Simulation summary

Q: What does vdW-DF2 give for Mo(CO)6 on clean NiSi(010) (Pnma setting, b the shortest axis) (intact molecule, surface coverage 0.89 nm^-2) (remark: not checked against measurements; the thin slab distorts; the surface is metastable, as it has a lower form; at best metastable, as a reacted form is lower in r2SCAN+rVV10; a bond of the surface opens)?
A: The binding energy to the surface (negative if bound) is 0.22 eV.

Task: estimate the rev-vdW-DF2//r²SCAN+rVV10 result for SiMe3(OH) adsorbed on α-cristobalite SiO2(101) with 4.9 single silanols per nm² (intact molecule, surface coverage 0.61 nm^-2) (remark: the same calculation in r2SCAN+rVV10 missed its lab check).
Answer: binding energy to the surface (negative if bound) -0.88 eV